DFT results

Crystal; Symmetry; Method; net magnetic moment μ [μB/atom]
NbFe4Al8; I4/mmm; r2SCAN meta-GGA; 0.52